Computed values

r²SCAN+U gives CrRbF3 (P-62m, hexagonal) a calculated band gap of 3.0 eV.